Calculations on AcAs<sub>4</sub>K<sub>2</sub>LaLi<sub>4</sub> [C2/m] with HSE06 yield an alloy formation enthalpy from the P-3m1 parent compounds KLi<sub>2</sub>AcAs<sub>2</sub> and KLi<sub>2</sub>LaAs<sub>2</sub> of 3.018 meV atom⁻¹.